Computed values

Crystal & Case & Functional & Remark & Result \\
\hline
an O vacancy with added N near the interface of amorphous HfO2 on amorphous InGa3Zn2O8 & 1.0 Å into the amorphous HfO2 from interface 1 & HISS & one site in one model; includes a wider rearrangement of the stack; not checked against measurements & energy released on binding a free N atom, with the defect in charge state +1 both before and after 4.34 eV \\
V_O + N near the interface of a-SiO2 on a-InGaZnO4 (model 2) & 1.7 Å into the amorphous SiO2 from interface 1 & HISS & one site in one model; not checked against measurements & energy released on binding a free N atom, with the defect in charge state 0 both before and after 5.70 eV; E_b(N) at E_F = E_C of a-InGaZnO4 (vs. free N atom, E_b > 0 means bound) 6.09 eV \\
missing O atom with N added, near the boundary of amorphous Al2O3 on amorphous InGaZnO4 & 6.4 Å into the amorphous InGaZnO4 from interface 1 & DFT (r2SCAN) & one site in one model; the defect moves or rebonds away from this site; a lower structure may be missing; includes a wider rearrangement of the stack; not checked against measurements & energy released on binding a free N atom, with the defect in charge state +2 both before and after 2.61 eV; nitrogen binding energy (positive when bound, relative to the free atom) for E_F at the top of the valence band of amorphous InGaZnO4 3.84 eV; binding energy of N relative to a free N atom (positive if bound), Fermi level at midgap of amorphous InGaZnO4 3.08 eV \\
missing O atom with N added, near the boundary of amorphous Al2O3 on amorphous InGaZn4O7 & 1.0 Å into the amorphous InGaZn4O7 from interface 1 & DFT (r2SCAN) & one site in one model; a lower structure may be missing; includes a wider rearrangement of the stack; not checked against measurements & energy released on binding a free N atom, with the defect in charge state +2 both before and after 2.54 eV; nitrogen binding energy (positive when bound, relative to the free atom) for E_F at the top of the valence band of amorphous InGaZn4O7 2.70 eV \\